DFT results

formula, symmetry, theory, volume [Å³/atom]
orthorhombic RuSi, Pnma, GGA-PBE, 13.7